Computed values

Formula  Symmetry  Case  Theory  Remark  Result
PtCoFe2  I-4m2  -  hybrid DFT (HSE06)  -  density of electronic states g(E) within roughly 0.2 eV on either side of the Fermi level 0.513 states/eV per atom; spin polarisation near the Fermi level -64.30 %; maximum atom-resolved spin moment 3.323 μ_B
Au4In2SnSb  I4/mmm  (100) surface, 8.4 Å film  hybrid DFT (HSE06)  -  calculated electronic band gap 0.00 eV
Cs2GeBr6  Fm-3m  (111) surface, 12.3 Å film  BLYP+D3(BJ)  -  ionization energy 5.62 eV
Sr2Rh4Ga3Sn  P-4m2  neutral Sn-on-Ga antisite (5-fold site), 30-atom cell, from the pure elements  DFT (PBEsol)  -  E_f 0.04 eV
Sc3Sb2S  P-3m1  -  SCAN+rVV10  doubtful: it includes the strain energy of another functional's geometry  ΔEf -1.37 eV/atom
(10-10)-oriented Ni6Ge2Si surface  P-62m  16.7 Å film  optPBE-vdW  doubtful: it includes the strain energy of another functional's geometry  specific surface energy 1.66 J m⁻²
ordered ZrCuSiAs0.5P0.5  P4mm  V_As^{0} defect, 32-atom cell, from the pure elements  PET-OMAD-S (machine-learned potential)  -  E_f 2.21 eV
Pt4La3  R-3  -  hybrid DFT (HSE06)  -  density of electronic states g(E) within roughly 0.4 eV on either side of the Fermi level 0.420 states/eV per atom